First-principles data

When GeSb$_{2}$Se$_{2}$Te$_{2}$ in R3m is calculated with HSE (remark: doubtful: the step to a band edge, which was taken from another method's bands, may not hold here), the computed minimum vertical band gap is 0.667 eV. We ran PBEsol+D3(BJ) on Ga$_{2}$AlInZn$_{2}$O$_{8}$ in Cm (remark: doubtful: it includes the strain energy of another functional's geometry) and found that its mixing energy relative to Zn$_{2}$InAl$_{3}$O$_{8}$ and Zn$_{2}$InGa$_{3}$O$_{8}$ in the Cm structure is -14.07 meV atom⁻¹. We ran GGA-PBE on the (001) face of Sc$_{2}$TaNbO$_{8}$ (scandium tantalum niobium oxide) in Immm (3.4 Å thin film) and found that its electron affinity (EA) is 4.21 eV. We ran GGA-PBE on the (11-20) surface of Al4P3As in R3m (9.8 Å film) and found that its electron affinity (EA) is 4.62 eV. We ran GGA-PBEsol on Mg$_{2}$CdS$_{3}$ (magnesium cadmium sulfide) in Cmc2$_{1}$ and found that its largest normal-mode wavenumber at the simulation cell's Brillouin-zone center is 347.6 cm-1 and its mixing energy relative to CdS and MgS in the P63mc structure is 0.375 meV atom⁻¹. We ran GGA-PBEsol on Ga3BP4 in P-43m and found that its mean atomic volume is 17.7 A^3/atom. When a (110)-oriented zinc-blende cobalt mononitride surface (6.0 Å thin film) is calculated with PW91, the density of states within about 0.2 eV of the Fermi energy is 0.783 states/eV per atom. We ran GGA-PBEsol on Cd$_{2}$NF in R$\bar{3}$m and found that its density of states within about 0.2 eV of the Fermi energy is 0.159 states/eV per atom and its mean magnitude of the group velocity on the Fermi surface is 2.312 10⁵ m/s. Measurements on TiO2 (Pbca) find a formation enthalpy of -941.8 kJ/mol (brookite, 298 K). We ran MACE-MPA-0 (machine-learned potential) on brookite TiO2 in Pbca and found that its formation energy from the elements is -3.19 eV/atom. We ran GGA-PBE on the (001) surface of HfGeO4 in I41/a (5.3 Å film) and found that its average nearest-neighbor distance ⟨d$_{NN}$⟩ is 1.857 Å, its extent of the slab's atomic coordinates along the surface normal is 4.417 Å and its minimum atomic pair distance r$_{min}$ is 1.810 Å. We ran GGA-PBEsol on a neutral N vacancy (next to 3 Mo and 3 Ta) in WMo2TaN4 in P-6m2 (32-atom cell, from the pure elements) and found that its defect formation enthalpy ΔH$_{f}$ is 3.26 eV. When Bi$_{8}$NaKO$_{12}$I$_{2}$ in Immm is calculated with RPBE (remark: doubtful: it includes the strain energy of another functional's geometry), the mixing energy relative to KBi$_{4}$O$_{6}$I and NaBi$_{4}$O$_{6}$I in the P6/mmm structure is 0.314 meV atom⁻¹.